[MACE-MPA-0 (machine-learned potential)] LaZrBiO6 (P312): elastic tensor component C44 = 48.01 GPa, Voigt-Reuss-Hill Poisson ratio ν_VRH = 0.331, longitudinal wave velocity of the polycrystalline aggregate = 5.244 km s⁻¹, aggregate shear-wave velocity VS = 2.639 km s⁻¹, Debye temperature from elastic constants = 351.9 K
[MACE-MPA-0 (machine-learned potential)] V2Nb2MoWP6 (R3): elastic tensor component C44 = 171.6 GPa, largest normal-mode wavenumber at the simulation cell's Brillouin-zone center = 366.5 cm-1, mixing energy relative to VNbMoP3 and VNbWP3 in the R3 structure = -3.221 meV/atom, Voigt-Reuss-Hill Poisson ratio ν_VRH = 0.248, longitudinal wave velocity of the polycrystalline aggregate = 7.498 km s⁻¹, aggregate shear-wave velocity VS = 4.339 km s⁻¹
[PET-OMat-S (machine-learned potential)] Y2SiSe (P4/mmm): elastic tensor component C44 = 31.34 GPa, Voigt-Reuss-Hill Poisson ratio ν_VRH = 0.268, longitudinal wave velocity of the polycrystalline aggregate = 5.033 km s⁻¹, aggregate shear-wave velocity VS = 2.835 km s⁻¹, Debye temperature from elastic constants = 323.6 K
[HISS] ScRuRhGa (F-43m): elastic tensor component C44 = 87.21 GPa, Voigt-Reuss-Hill Poisson ratio ν_VRH = 0.295, longitudinal wave velocity of the polycrystalline aggregate = 5.910 km s⁻¹, aggregate shear-wave velocity VS = 3.187 km s⁻¹, Debye temperature from elastic constants = 432.9 K
[PET-OMat-S (machine-learned potential)] BaPdCuAl (R3m): elastic tensor component C44 = 2.18 GPa, Voigt-Reuss-Hill Poisson ratio ν_VRH = 0.395
[PET-OMat-S (machine-learned potential)] BaPt3 (R-3m): elastic tensor component C44 = 2.09 GPa, Voigt-Reuss-Hill Poisson ratio ν_VRH = 0.348
[PBEsol] Sc2RhZn (Fm-3m): elastic tensor component C44 = 46.62 GPa, Voigt-Reuss-Hill Poisson ratio ν_VRH = 0.345, longitudinal wave velocity of the polycrystalline aggregate = 5.171 km s⁻¹, aggregate shear-wave velocity VS = 2.513 km s⁻¹, Debye temperature from elastic constants = 326.8 K
[EAM (force field)] Ta5Mo (P4/mmm): elastic tensor component C44 = 88.30 GPa, Voigt-Reuss-Hill Poisson ratio ν_VRH = 0.339, longitudinal wave velocity of the polycrystalline aggregate = 4.332 km s⁻¹, aggregate shear-wave velocity VS = 2.140 km s⁻¹, Debye temperature from elastic constants = 275.1 K
[PBEsol+SOC] OsPdBi (F-43m): elastic tensor component C44 = 34.07 GPa, Voigt-Reuss-Hill Poisson ratio ν_VRH = 0.422, longitudinal wave velocity of the polycrystalline aggregate = 3.597 km s⁻¹, aggregate shear-wave velocity VS = 1.323 km s⁻¹, Debye temperature from elastic constants = 164.9 K
[PET-OMat-S (machine-learned potential)] VCo3Si4 (R3): elastic tensor component C44 = 92.98 GPa, Voigt-Reuss-Hill Poisson ratio ν_VRH = 0.293, longitudinal wave velocity of the polycrystalline aggregate = 7.085 km s⁻¹, aggregate shear-wave velocity VS = 3.831 km s⁻¹, Debye temperature from elastic constants = 561.5 K
[PET-OMat-S (machine-learned potential)] RuPd2NiGe2 (P-4m2): elastic tensor component C44 = 25.55 GPa, Voigt-Reuss-Hill Poisson ratio ν_VRH = 0.390, longitudinal wave velocity of the polycrystalline aggregate = 4.597 km s⁻¹, aggregate shear-wave velocity VS = 1.950 km s⁻¹, Debye temperature from elastic constants = 267.9 K
[Stillinger-Weber (force field)] Zn3Se2Te (P3m1): elastic tensor component C44 = 25.52 GPa, Voigt-Reuss-Hill Poisson ratio ν_VRH = 0.316, longitudinal wave velocity of the polycrystalline aggregate = 4.731 km s⁻¹, aggregate shear-wave velocity VS = 2.452 km s⁻¹, Debye temperature from elastic constants = 280.4 K
[EAM (force field)] Ta3WMo2 (P4/mmm): elastic tensor component C44 = 105.2 GPa, Voigt-Reuss-Hill Poisson ratio ν_VRH = 0.320, longitudinal wave velocity of the polycrystalline aggregate = 4.785 km s⁻¹, aggregate shear-wave velocity VS = 2.461 km s⁻¹, Debye temperature from elastic constants = 320.7 K
[PET-OMAD-S (machine-learned potential)] PtAg3 (P6_3/mmc): elastic tensor component C44 = 43.64 GPa, Voigt-Reuss-Hill Poisson ratio ν_VRH = 0.349, longitudinal wave velocity of the polycrystalline aggregate = 3.921 km s⁻¹, aggregate shear-wave velocity VS = 1.888 km s⁻¹, Debye temperature from elastic constants = 250.2 K
[PET-OMat-S+D3(BJ) (machine-learned potential)] Mg2CdHg4S7 (R3m): elastic tensor component C44 = 13.55 GPa, Voigt-Reuss-Hill Poisson ratio ν_VRH = 0.373, longitudinal wave velocity of the polycrystalline aggregate = 3.669 km s⁻¹, aggregate shear-wave velocity VS = 1.651 km s⁻¹, Debye temperature from elastic constants = 190.3 K
[r²SCAN] TaIrSi (F-43m): elastic tensor component C44 = 116.5 GPa, Voigt-Reuss-Hill Poisson ratio ν_VRH = 0.319, longitudinal wave velocity of the polycrystalline aggregate = 5.268 km s⁻¹, aggregate shear-wave velocity VS = 2.718 km s⁻¹, Debye temperature from elastic constants = 350.2 K
[SevenNet-l3i5 (machine-learned potential)] TiMoRu (P4/nmm): elastic tensor component C44 = 57.67 GPa, Voigt-Reuss-Hill Poisson ratio ν_VRH = 0.402, longitudinal wave velocity of the polycrystalline aggregate = 5.570 km s⁻¹, aggregate shear-wave velocity VS = 2.255 km s⁻¹, Debye temperature from elastic constants = 307.1 K
[PET-OMAD-S (machine-learned potential)] TaZnAl2 (P4/mmm): elastic tensor component C44 = 71.84 GPa, Voigt-Reuss-Hill Poisson ratio ν_VRH = 0.284, longitudinal wave velocity of the polycrystalline aggregate = 4.964 km s⁻¹, aggregate shear-wave velocity VS = 2.727 km s⁻¹, Debye temperature from elastic constants = 365.8 K
[PET-OMAD-S (machine-learned potential)] CaZnAsF (P4/nmm): elastic tensor component C44 = 30.21 GPa, Voigt-Reuss-Hill Poisson ratio ν_VRH = 0.276, longitudinal wave velocity of the polycrystalline aggregate = 4.682 km s⁻¹, aggregate shear-wave velocity VS = 2.606 km s⁻¹, Debye temperature from elastic constants = 336.6 K
[PET-OMAD-S (machine-learned potential)] Cd3MgSTe3 (R3m): elastic tensor component C44 = 10.76 GPa, Voigt-Reuss-Hill Poisson ratio ν_VRH = 0.358, longitudinal wave velocity of the polycrystalline aggregate = 3.390 km s⁻¹, aggregate shear-wave velocity VS = 1.595 km s⁻¹, Debye temperature from elastic constants = 169.3 K
[rigid-ion Morse (force field)] BaZn2MgSi2O8 (P-3): elastic tensor component C44 = 47.69 GPa, Voigt-Reuss-Hill Poisson ratio ν_VRH = 0.306, longitudinal wave velocity of the polycrystalline aggregate = 6.165 km s⁻¹, aggregate shear-wave velocity VS = 3.257 km s⁻¹, Debye temperature from elastic constants = 475.8 K
[PET-OMAD-S (machine-learned potential)] HgSiN2 (I-42d): elastic tensor component C44 = 80.90 GPa, Voigt-Reuss-Hill Poisson ratio ν_VRH = 0.354, longitudinal wave velocity of the polycrystalline aggregate = 5.405 km s⁻¹, aggregate shear-wave velocity VS = 2.572 km s⁻¹, Debye temperature from elastic constants = 375.2 K
[MACE-MPA-0 (machine-learned potential)] EuFeCoP2 (I-4m2): elastic tensor component C44 = 86.07 GPa, Voigt-Reuss-Hill Poisson ratio ν_VRH = 0.194, longitudinal wave velocity of the polycrystalline aggregate = 5.056 km s⁻¹, aggregate shear-wave velocity VS = 3.116 km s⁻¹, Debye temperature from elastic constants = 417.1 K
[PET-OMat-S+D3(BJ) (machine-learned potential)] NaHgInBr6 (P312): elastic tensor component C44 = 6.41 GPa, Voigt-Reuss-Hill Poisson ratio ν_VRH = 0.369, longitudinal wave velocity of the polycrystalline aggregate = 2.378 km s⁻¹, aggregate shear-wave velocity VS = 1.083 km s⁻¹, Debye temperature from elastic constants = 116.4 K
[PET-OMat-S (machine-learned potential)] MoPd3 (P63/mmc): elastic tensor component C44 = 63.12 GPa, Voigt-Reuss-Hill Poisson ratio ν_VRH = 0.338, longitudinal wave velocity of the polycrystalline aggregate = 5.263 km s⁻¹, aggregate shear-wave velocity VS = 2.604 km s⁻¹, Debye temperature from elastic constants = 351.8 K
[MACE-MPA-0 (machine-learned potential)] PtNi3Si2 (P4mm): elastic tensor component C44 = 30.48 GPa, Voigt-Reuss-Hill Poisson ratio ν_VRH = 0.400, longitudinal wave velocity of the polycrystalline aggregate = 5.027 km s⁻¹, aggregate shear-wave velocity VS = 2.049 km s⁻¹, Debye temperature from elastic constants = 299.8 K
[HSE06] AlGa3N2P2 (P3m1): elastic tensor component C44 = 53.75 GPa, Voigt-Reuss-Hill Poisson ratio ν_VRH = 0.268, estimated Vickers hardness (empirical correlation) = 9.775 GPa, longitudinal wave velocity of the polycrystalline aggregate = 6.862 km s⁻¹, aggregate shear-wave velocity VS = 3.864 km s⁻¹, Debye temperature from elastic constants = 512.1 K
[PET-OMAD-S (machine-learned potential)] In5N2As2Sb (R3m): elastic tensor component C44 = 15.44 GPa, Voigt-Reuss-Hill Poisson ratio ν_VRH = 0.364, longitudinal wave velocity of the polycrystalline aggregate = 3.756 km s⁻¹, aggregate shear-wave velocity VS = 1.738 km s⁻¹, Debye temperature from elastic constants = 203.1 K
[PBEsol] AgLuZn (P-62m): elastic tensor component C44 = 57.19 GPa, Voigt-Reuss-Hill Poisson ratio ν_VRH = 0.313, longitudinal wave velocity of the polycrystalline aggregate = 3.732 km s⁻¹, aggregate shear-wave velocity VS = 1.947 km s⁻¹, Debye temperature from elastic constants = 243.2 K
[PET-OMat-S (machine-learned potential)] HfTa2W3 (P-3m1): elastic tensor component C44 = 54.37 GPa, Voigt-Reuss-Hill Poisson ratio ν_VRH = 0.386, longitudinal wave velocity of the polycrystalline aggregate = 4.023 km s⁻¹, aggregate shear-wave velocity VS = 1.737 km s⁻¹, Debye temperature from elastic constants = 225.1 K
[PBEsol] Rb3K2AgSb2 (R-3m): elastic tensor component C44 = 3.73 GPa, Voigt-Reuss-Hill Poisson ratio ν_VRH = 0.299, longitudinal wave velocity of the polycrystalline aggregate = 2.618 km s⁻¹, aggregate shear-wave velocity VS = 1.401 km s⁻¹, Debye temperature from elastic constants = 138.4 K
[MACE-MPA-0+D3(BJ) (machine-learned potential)] CaHfN2 (I-42d) (remark: doubtful: it relaxed to a cell whose proportions differ from the given one's by over 8%): elastic tensor component C44 = 62.63 GPa, Voigt-Reuss-Hill Poisson ratio ν_VRH = 0.342, longitudinal wave velocity of the polycrystalline aggregate = 5.294 km s⁻¹, aggregate shear-wave velocity VS = 2.592 km s⁻¹, Debye temperature from elastic constants = 341.1 K